First-principles data

crystal; symmetry; system; method; volume [Å³/atom]
CaNi4O8; R-3m; -1.5% uniaxial strain along [0001]; GGA-PBEsol; 11.6
rhombohedral SnRbP; R3m; -; r²SCAN; 31.5
zinc-blende beryllium telluride; -; +2.4% biaxial strain in the (110) plane; vdW-DF3-opt1; 23.1
Ca2YS3; P-3m1; -; optB88-vdW; 22.2